GGA-PBEsol gives Ba2YAlO5 (Imma) a computed energy band gap of 2.99 eV.
MS-B86bl gives PdNiTi2La (I4mm) an E_form of -0.36 eV per atom.